Computed values

Task: estimate the HSE06 hybrid DFT result for the vacancy–Al complex (VO–AlZr) in monoclinic zirconia (space group P21/c, #14) (charge 0, spin 1/2, on the O site with 3 Zr at a mean 2.09 Å, about C1 symmetry, nucleus: Zr with 7 O at 2.07 to 2.29 Å, 3.4 Å from the atom with the most spin) (remark: hardly checked against measurements for such a metal; much of the isotropic part may be the PAW potential's error; the isotropic part is numerically unsure by about 3 MHz; the orbital term is left out, and may be large; the isotropic part lacks core polarization).
Answer: isotropic ⁹¹Zr hyperfine coupling a -10.3 MHz

Q: What does HSE06 hybrid DFT give for La on Zr's site next to interstitial H in HfZrO4 (space group Pc) (polar orthorhombic phase, Hf and Zr in alternate (001) planes, charge +1, spin 1/2, about C1 symmetry, nucleus: Zr with 7 O at 2.02 to 2.27 Å, 2.12 Å from the atom with the most spin) (remark: a lower, rearranged state exists; the isotropic part is numerically unsure by about 3 MHz; the isotropic part lacks core polarization)?
A: The isotropic ⁹¹Zr hyperfine coupling a is 16.3 MHz.